When cubic MoCr₄Ir [F-43m, cubic] is calculated with r²SCAN, the magnetic moment is 0.0 μB per atom.